DFT results

Q: What does DFT (LDA) give for ordered Cd<sub>0.5</sub>Zn<sub>0.5</sub>Se in P-4m2?
A: The volume is 24.1 Å³ per atom.